Calculated properties

crystal  space group  case  method  result
MgTi₄O₈  No. 166  under biaxial strain of +1.6% in the (0001) plane  r2SCAN  calculated E_gap 0.0 eV
pyrite-type CdS₂  No. 205  -  HSE06@PBE  calculated lowest direct bandgap 2.433 eV
In6P5As  C222  +3% biaxial strain in the (001) plane, other dimensions held  PBEsol  nearest-neighbor distance averaged over all atoms 2.603 angstrom; shortest bond length from In to its first coordination sphere 2.596 angstrom; longest In bond length in the first coordination shell 2.664 angstrom
Ta₂NbMoC₄  No. 160  -  optB88-vdW  V/N 11 A^3/atom
TaMo₃C₄  No. 65  keeping the TaNb₃C₄ lattice  PBE  nearest-neighbor distance averaged over all atoms 2.239 angstrom; average Mo-site bond length (6 nearest neighbors) 2.240 angstrom
TiSeN2S  I-4m2  -  PET-OMat-S (machine-learned potential)  V/N 15 A^3/atom
rock-salt zirconium monoboride  No. 225  -  LDA  DOS near EF (about ±0.2 eV) 0.566 states/eV per atom; mean magnitude of the group velocity on the Fermi surface 6.551 10⁵ m/s
Hf6BSnSi  P-6  -  PBEsol  DOS near EF (about ±0.2 eV) 0.511 states/eV per atom